At the DFT-PBEsol level, the (0 1 0) SeSnTe surface in Pnma (8.1 Å film) shows a theoretical bandgap energy of 0.45 eV. At the HSE06+D3(BJ) level, a sheet of Nb2CSe2 in P-3m1 (2 layers) shows a theoretical bandgap energy of 0.00 eV. At the DFT-PBEsol level, the (1 1 0) F6K2Ni surface in Fm-3m (5.7 Å film) shows a theoretical bandgap energy of 1.82 eV. At the DFT-PBEsol level, a (001)-oriented film of Ag6Au5Ga (about 12 Å thick ({110} on the underlying tetragonal axes), with Li for the outermost Ag) shows a theoretical bandgap energy of 0.00 eV. According to DFT-HSE06, a (100) film of VZnGa2 (about 9 Å thick) has a theoretical bandgap energy of 0.00 eV. At the DFT-HSE06 level, the (0 0 1) MoW6 surface in Fmmm (15.6 Å film) shows a theoretical bandgap energy of 0.00 eV. At the DFT-PBEsol level, the (0 0 1) AgBS2 surface in C2/c (11.6 Å film) shows a theoretical bandgap energy of 1.82 eV. At the BLYP+D3(BJ) level, Ag2O4Se in Fddd shows a theoretical bandgap energy of 0.68 eV.